Simulation summary

We ran ωB97M-V//ωB97X-D3(BJ) on the gas-phase dissociation MgCl(SMe)⁻ → Mg(SMe)⁻ + Cl (remark: not checked against measurements) and found that its fragmentation energy at 0 K is 4.28 eV. When the Br-loss channel forming AsHBr⁻ in DEA to gaseous AsHBr2 is calculated with CCSD(T)//ωB97X-D3(BJ) (remark: not checked against measurements), the reaction threshold energy from thermochemistry at 0 K is 0.88 eV. We ran transition-state theory on HSE06-D3(BJ)//r²SCAN+rVV10 on bis(tert-butylimido)bis(dimethylamido)molybdenum adsorbed on a full inhibitor layer of butylphosphonic acid (bound by BuPO3H2 + OH* → PC4H10O3* + H2O; 5.4 per nm²), less one molecule per cell, on a-Al2O3 (7.2 OH/nm²) (1.11 nm² periodic slab, gas held at 10 Pa) (remark: not checked against measurements; crowded by its periodic images; one patch of a glass that a learned potential made; the reference layer relaxed to a lower form; the slab has a lower form; with estimated vibrations) and found that its common logarithm of the fraction of sites occupied by the intact molecule at equilibrium at 250 °C, disregarding reactions is -8.2. When the fragmentation of BHOCH(CH2N(CH3)2)(CH3) adsorbed on Ni(111) into the surface species BH and 1-(dimethylamino)propan-2-olate (dmap: 1-dimethylamino-2-propoxide) is calculated with optB88-vdW//rev-vdW-DF2 (remark: not checked against measurements), the energy of reaction with all species adsorbed separately is 0.55 eV. We ran rev-vdW-DF2 on dissociation of adsorbed CH3 into CH2* and H* on Si-terminated t-MoSi2(112) (tetragonal) (remark: this method missed its lab check; the surface itself rearranges) and found that its transition-state energy relative to the adsorbed reactant is 1.49 eV. When the reaction Ti(CH3CH(CH3)O)3(NH2)* → Ti(CH3CH(CH3)O)3* + NH2* on N/Ti-terminated TiN(100) is calculated with rev-vdW-DF2 (remark: this method missed its lab check), the transition-state energy relative to the adsorbed reactant is 1.67 eV. When Al_Si-C_i in silicon (Si) (charge -1, Cs symmetry, local vibrational mode: the 2nd highest of 3) is calculated with RPBE at r²SCAN's lattice, the harmonic vibrational frequency (64-site supercell, single k-point) is 739 cm^-1. We ran ωB97X-D3(BJ) on gaseous CFI⁻ (doublet, anion of: fluoroiodomethylene) and found that its d(C–F) is 1.359 Å, its d(C–I) is 2.473 Å and its F–C–I angle is 102 °. We ran HSE06 on r²SCAN+rVV10 geometries on an α-In2Se3-type monolayer of Ga2S3 in its polar form (the polar form is taken with its fourfold metal below and sixfold above, in an applied vertical field D/ε0, positive upward, atoms held fixed) (remark: not checked against measurements) and found that its frozen-ion polarizability normal to the layers per area divided by the vacuum permittivity ε_0 (slope of potential jump vs. field) is 7.31 Å. When HfCl4 adsorbed on a full inhibitor layer of 3-hexyne (bound by hexyne + H* → C6H11*; 2.7 per nm²), less one molecule per cell, on model native oxide of Mo: a-MoO3, 4.1 OH nm⁻² (supercell area of 1.46 nm²) is calculated with transition-state theory on HSE06-D3(BJ)//r²SCAN+rVV10 (remark: not checked against measurements; one patch of a glass that a learned potential made; with estimated vibrations), the Arrhenius activation energy of molecular desorption at 250 °C is 1.06 eV, the log10 k_des (k_des in s⁻¹) for desorption of the intact molecule at 150 °C is 5.1, the log10 k_des (k_des in s⁻¹) for desorption of the intact molecule at 250 °C is 7.6 and the log10 k_des (k_des in s⁻¹) for desorption of the intact molecule at 350 °C is 9.2. We ran HSE06+rVV10 on r²SCAN+rVV10 geometries on one Na atom on free-standing pristine monolayer h-BN, at 6% biaxial tension (where it lands, in a periodic sheet of 72 atoms) and found that its highest occupied molecular orbital (HOMO) energy with respect to the vacuum on the atom's side of the sheet is -3.19 eV and its LUMO energy referenced to vacuum at the atom-bearing face is -1.85 eV. We ran DFT-r2SCAN on monoclinic HfO2, space group P21/c, with Ce substituted on 12.5% of the cation sublattice (+2% biaxial strain relative to the polar phase's (001) plane, lowest-energy orientation for this phase, one Hf28Ce4O64 SQS cell) (remark: not checked against measurements) and found that its mean static dielectric constant at fixed strain is 19.7, its low-frequency clamped dielectric constant normal to the film, long and twofold axes in-plane is 22.2, its average high-frequency dielectric constant ε∞ is 4.79, its minimum principal value of the static relative permittivity tensor at fixed strain is 17.0, its second-largest principal static permittivity at constant strain is 19.9 and its highest principal static k value at fixed strain is 22.3. When F on O's site in a stack of monoclinic ZrO2(010) between TiN(001) electrodes (mixed Ti/Zr site (1 Ti, 2 Zr), 2.0 Å from the electrode's outermost plane at interface 1, 9.2×10¹³ cm⁻²) is calculated with DFT-r2SCAN (remark: one site in one model), the Bader electron transfer from the defect to the electrode is 0.31, the length of the shortest bond formed by the F atom, with Zr is 2.09 Å and the Q_Bader(F) is -0.81 e. When the reaction MoHCp(CO)3(g) + 5/2 HCHO(g) → Mo(s) + 5/2 C2H2(g) + 11/2 CO(g) + 3 H2(g) is calculated with r²SCAN+rVV10//rev-vdW-DF2 (remark: this method missed its lab check, putting depositions too far uphill), the E_elec(products) − E_elec(reactants) is 9.73 eV, the Gibbs free energy of reaction at 200 °C and 1 bar partial pressure of each gas is 3.77 eV, the Gibbs free energy of reaction at 300 °C and 1 bar partial pressure of each gas is 2.70 eV and the Gibbs free energy of reaction at 400 °C and 1 bar partial pressure of each gas is 1.62 eV. When bis(ethylcyclopentadienyl)ruthenium adsorbed on a full inhibitor layer of pentanenitrile (bound by BuCN → C5H8N* + ½ H2; 2.5 per nm²), less one molecule per cell, on bare (0001) face of ruthenium (1.57 nm² periodic slab, gas held at 10 Pa) is calculated with transition-state theory on r²SCAN+rVV10 (remark: not checked against measurements; with estimated vibrations), the common logarithm of the fraction of sites occupied by the intact molecule at equilibrium at 250 °C, disregarding reactions is -3.1. We ran DFT-HSE06 on Fe_i in 4H-silicon carbide [P63mc, no. 186] (4H polytype, charge +1, spin 3/2, about C3v symmetry, nucleus: C with 4 Si at 1.88 to 1.89 Å, 4.99 Å from the atom with the most spin, mean of 3 alike) and found that its smallest-magnitude principal component of the carbon-13 HFC tensor is 0.83 MHz, its middle principal component of the carbon-13 HFC tensor (ordered by magnitude) is 0.86 MHz, its largest-magnitude principal value of the ¹³C hyperfine tensor is 1.58 MHz and its core-polarization contribution to the ¹³C isotropic hyperfine coupling constant is -0.07 MHz.